First-principles data

Compound, Symmetry, System, Functional, Mean density of states in a window of roughly ±0.4 eV centred on E_F [states/eV per atom]
Sc₃Se, "Pnma, orthorhombic", "neutral Sc interstitial (Scᵢ), calculated in a cell of 32 atoms", r2SCAN, 0.910
In3GaBi4, P-43m, "Ge substituting for Ga, 1 in 4", r2SCAN, 0.427